An In atom (bonded to 6 O at 2.15 to 2.33 Å) in non-crystalline In-Ga oxide of metal composition In:Ga = 3:1 (defect-free, melt-quenched sample 1) was studied in r2SCAN with semicore states (remark: such values missed their lab check, which had only other elements; a learned potential made the glass), where its quadrupole coupling C_Q of ¹¹⁵In equals 171 MHz.